Computed values

[HSE] YZnNiSn2 (I-4m2), on the lattice of YZnNiGe2 (remark: without LO-TO splitting): maximum zone-center phonon frequency (no LO-TO splitting) = 297 cm⁻¹